crystal	symmetry	system	functional	remark	result
carbon(110) surface	Fd-3m	13.8 Å film, hydrogen-capped	r²SCAN	-	ionisation energy 3.00 eV
HfSSe	P21/m	two-dimensional structure, 2 layers	PW91	-	electron affinity 5.20 eV
WMo5	P2/m	-	PET-OMat-S (machine-learned potential)	-	enthalpy of formation 0.00 eV atom⁻¹
BPS2O2	C2	-	LDA	-	enthalpy of formation -1.36 eV atom⁻¹
ordered Ge0.75Si0.25	Cm	neutral Si_Ge (site 8 of 9), 36-atom cell, Ge-rich	PET-MAD-S 1.6 (machine-learned potential)	-	E_f -0.01 eV
Ni3PdSi4	Pm	In_Si (site 4 of 4), 25% In	LDA	-	D(E) averaged from about 0.4 eV below to about 0.4 eV above EF 0.289 states/eV per atom
ordered GaTe0.5Se0.5	P63mc	two-dimensional structure, 1 layer	LDA	doubtful	electron affinity 3.98 eV
C49 hafnium disilicide	-	neutral V_Si (next to 6 Hf and 2 Si), 30-atom cell	GGA-PBEsol	-	D(E) averaged from about 0.4 eV below to about 0.4 eV above EF 0.240 states/eV per atom